Calculated properties

Formula & Method & Remark & log10(k$_{f}$/s⁻¹) at 200 °C & log10(k$_{f}$/s⁻¹) at 300 °C & log10(k$_{f}$/s⁻¹) at 400 °C & log10 of the reverse rate constant in s⁻¹ at 300 °C, per site at unit coverages \\
\hline
the reaction CH3C(O)NCH* → CH3C(O)NC* + H* on Ru(0001) & harmonic transition-state theory on rev-vdW-DF2 & this method missed its lab check on barriers & 9.0 & 9.8 & 10.4 & 6.1 \\